compound & space group & system & theory & result \\
\hline
epsilon-Hf$_3$N$_2$ & - & - & r2SCAN+rVV10 & density of electronic states g(E) within roughly 0.2 eV on either side of the Fermi level 0.261 states/eV per atom \\
Ni6GeSi & P4/mmm & -2% biaxial strain in the (001) plane & PET-OMAD-S (machine-learned potential) & atomic volume 10.4 Å³ per atom \\